Calculated properties

formula & space group & case & theory & remark & result \\
\hline
α-Rb₂Te & - & - & HISS & - & theoretical smallest direct gap 2.770 eV \\
Sn₄Co₃ & R3̄m, rhombohedral & - & DFT (PBEsol) & - & elastic constant C33 172.4 GPa; elastic constant C44 89.28 GPa; Poisson's ratio (Hill average) 0.305; longitudinal speed of sound in a polycrystal 4.738 km/s; transverse speed of sound in a polycrystal 2.509 km/s; elastic Debye temperature 321.0 K \\
ordered In₀.₄Ga₀.₆P₀.₂As₀.₈ & Cm, monoclinic & substitutional Sn impurity at the In site (SnIn) (next to 3 As and 1 P), on 1 of 6 sublattice sites & DFT (PBEsol) & - & theoretical gap between filled and empty levels 0.000 eV \\
Sn₂GaPtBa & I4mm, tetragonal & substitutional Y impurity at the Ba site (YBa), on 1 of 5 sublattice sites & DFT (PBEsol) & - & density of states within about 0.4 eV of the Fermi level 0.319 states/eV per atom \\
Ba₄SbBr₅(0 1 0) slab & C2/m, monoclinic & d_slab = 9.8 Å & PBEsol+D3(BJ) & - & theoretical smallest direct gap 1.270 eV \\
SrZnO2 & P3121 & neutral Zn interstitial, 36-atom cell, from the pure elements & r2SCAN+D3(BJ)-ATM & - & formation energy 2.42 eV \\
Zn₆CdTe₇ & R3m, rhombohedral & neutral missing Te atom (VTe) (site 5 of 7), 42-atom supercell, referenced to the pure elements & DFT-LDA & doubtful: it includes the strain energy of another functional's geometry & formation energy 3.37 eV \\
kaliochalcite (KH₃Cu₂S₂O₁₀) & - & neutral missing O atom (VO) (site 4 of 4), 36-atom supercell, referenced to the pure elements & r2SCAN+D4 & doubtful: it includes the strain energy of another functional's geometry & formation energy 3.13 eV \\
PtIrMo₆ & Pm3̄, cubic & neutral missing Mo atom (VMo), calculated in a cell of 32 atoms & DFT (PBEsol) & - & density of states within about 0.4 eV of the Fermi level 1.034 states/eV per atom \\
Al₅CuCo(112̄0) slab & R3m, rhombohedral & d_slab = 4.2 Å & optPBE-vdW & doubtful & magnetic moment 0.15 μB/atom \\
ordered Hf₀.₂₅Zr₀.₇₅InN₂ & I4mm, tetragonal & - & r2SCAN meta-GGA & - & formation energy -0.86 eV/atom \\
Ga2AlPAs2 & Imm2 & (010) surface, 5.9 Å film & DFT-LDA & doubtful: it includes the strain energy of another functional's geometry & surface energy 0.85 J/m2 \\
Co3Pd & P-6m2 & - & PBEsol+DMFT & - & largest lasting moment of a d shell in the paramagnet 1.165 μB; largest instantaneous moment of a d shell 1.740 μB; mass enhancement of the quasiparticles 2.909 \\
ordered Sn₀.₅Ge₃.₅C & I4̄m2, tetragonal & neutral missing Ge atom (VGe) (site 2 of 4), 50-atom supercell, referenced to the pure elements & HSE06 hybrid DFT & doubtful: it includes the strain energy of another functional's geometry & formation energy 0.48 eV \\
AlCoTi & P6₃/mmc, hexagonal & substitutional Ga impurity at the Al site (GaAl) (site 1 of 2), on 1 of 12 sublattice sites & DFT (PBEsol) & - & substitution energy 0.03 eV \\
NbTiHfSi₆ & Imm2, orthorhombic & - & HSE06 hybrid DFT & - & theoretical band gap 0.00 eV \\
AsS₂ & - & neutral missing S atom (VS) (next to 2 As) in a sheet, calculated in a cell of 30 atoms & HSE06 hybrid DFT & doubtful & ionization potential 6.03 eV \\
PbSrBa₂O₅ & P4̄2m, tetragonal & - & HSE06 hybrid DFT & - & formation energy -2.07 eV/atom \\
ordered W₀.₂₅Mo₀.₇₅SSe & Pmm2, orthorhombic & neutral missing Se atom (VSe) (next to 2 Mo and 1 W), 24-atom supercell, referenced to the pure elements & SevenNet-0 (machine-learned potential) & doubtful: it includes the strain energy of another functional's geometry & formation energy 2.48 eV \\
Al₂ZnPtY(1 0 0) slab & I4mm, tetragonal & d_slab = 10.2 Å & HSE06 hybrid DFT & doubtful: it includes the strain energy of another functional's geometry & surface energy 1.46 J/m2 \\
NiCN₂ & Cmcm, orthorhombic & neutral C antisite on the N site (CN), calculated in a cell of 32 atoms & PBEsol+DMFT & - & largest lasting moment of a d shell in the paramagnet 1.687 μB; largest instantaneous moment of a d shell 1.784 μB \\
ordered Hg₀.₅Zn₀.₅S₀.₇₅Te₀.₂₅ & Pm, monoclinic & - & PBEsol+D3(BJ) & - & theoretical gap between filled and empty levels 0.000 eV \\
Ni₂MoSi₃ & R3m, rhombohedral & - & DFT (PBEsol) & - & volume 13.5 Å³/atom \\
Cs4RuO4 & C2/m & - & HSE06 hybrid DFT & - & largest spin moment on one atom 1.153 μB \\